We ran DFT-r2SCAN on a (100)-oriented surface of orthorhombic In$_2$BPAs$_2$ in Imm2 (7.6 Å film) and found that its average nearest-neighbor distance is 2.310 angstrom, its height difference between the highest and lowest nuclei in the film is 6.362 angstrom and its shortest interatomic distance is 1.930 angstrom.

When a (10-11)-oriented surface of rhombohedral Ag$_2$Cu$_2$In in R-3m (10.0 Å film) is calculated with DFT-r2SCAN, the average nearest-neighbor distance is 2.599 angstrom, the height difference between the highest and lowest nuclei in the film is 9.062 angstrom and the shortest interatomic distance is 2.387 angstrom.

We ran DFT-PBEsol on a thin film exposing the (110) face of Sr$_2$PdAg (about 13 Å thick, with Au for the outermost Ag) and found that its average nearest-neighbor distance is 3.109 angstrom, its geometric thickness (center to center of the outermost atoms) is 10.83 angstrom and its distance from a substituted site to the nearest host atom in the film is 3.078 angstrom.

We ran DFT-PBEsol on a (10-10)-oriented surface of rhombohedral Ag$_3$AuSe$_2$ in R32 (8.4 Å film) and found that its average nearest-neighbor distance is 2.552 angstrom, its height difference between the highest and lowest nuclei in the film is 7.101 angstrom and its shortest interatomic distance is 2.442 angstrom.

We ran DFT-r2SCAN on a (11-20)-oriented surface of hexagonal LaNbSi$_3$ in P6$_3$/mmc (6.2 Å film) and found that its average nearest-neighbor distance is 2.527 angstrom, its height difference between the highest and lowest nuclei in the film is 5.714 angstrom and its shortest interatomic distance is 2.343 angstrom.

When a (010)-oriented surface of monoclinic Ag$_2$CdSiS$_3$Se in Cm (7.8 Å film) is calculated with DFT-HSE06, the average nearest-neighbor distance is 2.284 angstrom, the height difference between the highest and lowest nuclei in the film is 7.795 angstrom and the shortest interatomic distance is 2.055 angstrom.

When a (001)-oriented surface of orthorhombic Pd$_8$InSn$_2$ in Immm (18.2 Å film) is calculated with DFT-r2SCAN, the average nearest-neighbor distance is 2.700 angstrom, the height difference between the highest and lowest nuclei in the film is 16.45 angstrom and the shortest interatomic distance is 2.632 angstrom.

We ran DFT-HSE06 on the (110) surface of Ag2SiAs2 in I-42d (9.6 Å film) and found that its average nearest-neighbor distance is 2.444 angstrom, its height difference between the highest and lowest nuclei in the film is 8.957 angstrom and its shortest interatomic distance is 2.287 angstrom.